{"compound": "ordered InTe0.5Se0.5", "system": "isolated sheet, +2% in-plane biaxial strain", "method": "DFT (PBEsol)", "electron affinity [eV]": 3.88}
{"compound": "GeSb2Te4", "system": "isolated sheet", "method": "DFT (r2SCAN)", "remark": "doubtful", "electron affinity [eV]": 4.60}
{"compound": "Ga2Te2ClI", "system": "isolated sheet", "method": "rSCAN", "remark": "doubtful", "electron affinity [eV]": 4.31}
{"compound": "CdO", "system": "isolated sheet", "method": "DFT (PBE)", "electron affinity [eV]": 3.74}